When antiperovskite Ti3InC (Pm-3m) is calculated with PET-OMat-S (machine-learned potential), the atomic volume is 15.3 Å³/atom.

We ran PBEsol on C2HfNb (P4/mmm) and found that its C13 is 119.0 GPa, its C33 is 632.3 GPa, its C44 is 181.1 GPa, its ν_VRH is 0.210, its isotropic aggregate VP is 7.294 km s⁻¹ and its transverse acoustic velocity vT in polycrystalline form is 4.420 km s⁻¹.